DFT results

| compound | space group | theory | result | experimental value |
|---|---|---|---|---|
| orthorhombic SrY2O4 | Pnma | r2SCAN meta-GGA | mass density 5.35 g/cm3; energy above the convex hull of competing phases -11 meV per atom; cohesive energy of the solid 6.68 eV/atom | density = 5.28 g/cm³ (ceramic, 298 K, bulk density of sintered sample, 98.8% dense) |
| cubic SrIr2 | Fd-3m | r2SCAN meta-GGA | mass density 13.73 g/cm3; energy above the convex hull of competing phases 52 meV per atom; cohesive energy of the solid 5.67 eV/atom; density of states at the Fermi level 0.63 per eV per atom | - |